* Hf2ZrN [#65], (100) face, slab thickness = 4.8 Å: PBEsol E_surf 1.93 J m⁻²
* HfSbTe [#71], (100) face, slab thickness = 7.7 Å: r2SCAN E_surf 1.10 J m⁻²
* TiAu3Zn3 [#148], (0001) face, slab thickness = 12.0 Å: HSE06 (remark: doubtful: it includes the strain energy of another functional's geometry) E_surf 1.40 J m⁻²
* In2Ga2P3As [#8], (010) face, slab thickness = 6.0 Å: HSE06 E_surf 0.64 J m⁻²
* SrAg2GaSi [#107], (100) face, slab thickness = 6.7 Å: HISS (remark: doubtful: it includes the strain energy of another functional's geometry) E_surf 0.97 J m⁻²
* Ag7Cu3 [P4/mmm], (110) surface, 8.1 Å film: r2SCAN E_surf 1.15 J m⁻²
* Ba5Ag [P4/mmm], (101) surface, 8.1 Å film: PBEsol+D3(BJ) (remark: doubtful: it includes the strain energy of another functional's geometry) E_surf 0.55 J m⁻²
* Ba2ZnAl [#160], (11-20) face, slab thickness = 6.7 Å: PBEsol E_surf 0.55 J m⁻²